{"compound": "A-lanthanum(III) oxide", "system": "titanium incorporated on the lanthanum sublattice (Ti_La), charge 0, spin 1/2, about Cs symmetry, nucleus: Ti with 4 O at 1.91 to 2.03 Å, part of the defect and with the most spin", "method": "PBEsol on HSE06 geometries", "net spin on the atom (in its Voronoi cell) [electrons]": 0.757}
{"compound": "Co at the Σ7 (321)[-111] symmetric tilt grain boundary in fcc Cu", "system": "substituting for Cu, 4.18 solute atoms per nm²", "method": "r2SCAN", "remark": "the solute's site lies off the boundary plane", "shortest Co-Cu distance [Å]": 2.45, "Bader charge of the Co solute [e]": 0.21, "expansion normal to the boundary, relative to the clean one [Å]": 0.00, "magnetic moment of the Co solute [μB]": 1.84}
{"compound": "the reactant complex of the gas-phase ligand exchange RuCl2(CO)3 + Al(CH3)3 → Ru(CH3)Cl(CO)3 + Al(CH3)2Cl", "system": "singlet", "method": "r2SCAN-D4//ωB97X-D3(BJ)", "remark": "not checked against measurements", "enthalpy at 298 K relative to the separated reactants [kJ/mol]": -47.8}
{"compound": "baddeleyite-type hafnium dioxide", "system": "interstitial fluorine paired with yttrium incorporated on the hafnium sublattice (F_i–Y_Hf), charge -2, atom: Y with 7 O at 2.19 to 2.42 Å and 1 F at 2.43 Å, part of the defect", "method": "HSE06 ΔSCF on r2SCAN geometries", "remark": "such values missed their lab check, which had only other elements", "core-level Y 3d binding-energy shift (relative to Y on Hf's site at charge -1) [eV]": 0.13}
{"compound": "amorphous In-Ga-Zn oxide (In:Ga:Zn = 2:1:3)", "system": "O atom (bonded to 2 In, 1 Ga and 1 Zn; to 2 In and 1 Ga without the defect; 2.52 Å from the defect) at an O vacancy holding one H (charge -1; as H on metal; the missing O was bonded to 2 In and 2 Zn; nearest metals Zn at 1.7 Å, In at 1.8 Å, Zn at 2.0 Å, In at 2.4 Å and In at 3.5 Å)", "method": "r2SCAN", "remark": "not checked against measurements; a learned potential made the glass; it may ionize in a larger cell; metals trap two of the electrons, and in HSE06 such forms are almost never as stable as charge +1; without the cell's charged background, about 0.2 eV higher per unit of positive charge; with the core hole its sign may differ", "initial-state O 1s binding-energy shift (relative to its element's mean in the defect-free film) [eV]": -0.49, "initial-state O 1s binding-energy shift (relative to the same atom without the defect) [eV]": -0.20}
{"compound": "a-InZnO (In:Zn = 1:2)", "system": "O atom (bonded to 4 In; 3.38 Å from the defect) at interstitial H (charge -1; as a hydroxyl; nearest metals In at 2.4 Å, Zn at 2.5 Å, Zn at 2.5 Å, In at 2.6 Å and Zn at 3.4 Å)", "method": "r2SCAN", "remark": "such values missed their lab check; a learned potential made the glass; it may ionize in a larger cell; metals trap two of the electrons, and in HSE06 such forms are almost never as stable as charge +1", "quadrupole coupling C_Q of ¹⁷O [MHz]": 1.80, "field-gradient asymmetry η": 0.46}
{"compound": "a-InGaO (In:Ga = 3:1)", "system": "In atom (bonded to 5 O; to 6 O without the defect; 2.72 Å from the defect) at interstitial H (charge -1; as a hydroxyl; nearest metals Ga at 2.3 Å, In at 2.7 Å, In at 2.8 Å, In at 2.9 Å and In at 3.1 Å)", "method": "HSE06 on r2SCAN geometries", "remark": "such values missed their lab check, which had only other elements; a learned potential made the glass; metals trap two of the electrons, and in HSE06 such forms are almost never as stable as charge +1; includes a lasting rearrangement of the glass", "quadrupole coupling C_Q of ¹¹⁵In [MHz]": 240}
{"compound": "hydroxylated wurtzite ZnO(10-10) slab with surface densities of 3.0 terminal OH, 3.0 bridging OH and 3.0 H2O per nm²", "system": "C atom (in C4H10AlO; bonded to 3 H and Al) of the adsorbed product of the step O-H* + AlMe2(OiPr) → O-AlMe(OiPr)* + CH4, coverage 0.75 per nm²", "method": "r2SCAN+rVV10", "remark": "the product may have lower forms", "shortest bond length C-H [Å]": 1.09, "longest bond length C-H [Å]": 1.10, "bond length C-Al [Å]": 1.95, "height above the adsorbate-free surface's top heavy atom [Å]": 2.9}
{"compound": "amorphous multicomponent oxide with In, Ga and Zn cations in a mole ratio of 2:3:1", "system": "O atom (neighbours Ga at 1.93 Å (which has 4 O), In at 2.22 Å (6 O), Zn at 2.22 Å (4 O), In at 2.34 Å (6 O); 3.91 Å from the defect) at an O vacancy (charge +2; the missing O was bonded to 1 In and 2 Ga; nearest metals In at 1.9 Å, Ga at 2.5 Å, Ga at 2.6 Å, Ga at 3.0 Å and Ga at 3.3 Å)", "method": "r2SCAN", "remark": "not checked against measurements; a learned potential made the glass; without the cell's charged background, about 0.2 eV higher per unit of positive charge; with the core hole its sign may differ", "initial-state O 1s binding-energy shift (relative to its element's mean in the defect-free film) [eV]": 0.60, "initial-state O 1s binding-energy shift (relative to the same atom without the defect) [eV]": 1.19}
{"compound": "ZrB2", "space_group": "P6/mmm", "system": "AlB2-type structure, in tension along [0001], other stresses relaxed", "method": "r2SCAN", "transverse strain (along [2-1-10], at 1% tensile strain) [%]": -0.2, "transverse strain (along [2-1-10], at 2.5% tensile strain) [%]": -0.5, "transverse strain (along [2-1-10], at 5% tensile strain) [%]": -0.8, "transverse strain (along [2-1-10], at 7.5% tensile strain) [%]": -1.2, "transverse strain (along [2-1-10], at 10% tensile strain) [%]": -1.5, "transverse strain (along [2-1-10], at 12.5% tensile strain) [%]": -1.8}
{"compound": "4H-carborundum", "system": "interstitial fluorine paired with chlorine incorporated on the carbon sublattice (F_i–Cl_C), 4H polytype, charge -1, spin 1/2, on the hexagonal site of C, about C1 symmetry, nucleus: Cl with 3 Si at 2.03 to 2.53 Å and 1 F at 2.20 Å, part of the defect, 2.53 Å from the atom with the most spin", "method": "PBEsol on HSE06 geometries", "net spin on the atom (in its Voronoi cell) [electrons]": 0.023}
{"compound": "aqueous conversion of [Sn(C6H6O7)(H2O)] (distorted seesaw, singlet, ligand bound by 1 alcohol OH and 2 carboxyl O, protonated at carboxyl O and coordinated alcohol O) to [Sn(C6H6O7)] (trigonal pyramidal, singlet, ligand bound by 1 alcohol OH and 2 carboxyl O, protonated at carboxyl O and coordinated alcohol O)", "system": "balanced by liquid water; ligand, in any protonation state: citrate", "method": "r2SCAN-D4/SMD//B3LYP-D4 with no outer waters", "remark": "not checked against measurements", "standard Gibbs energy change at 25 °C [kJ/mol]": 5.3}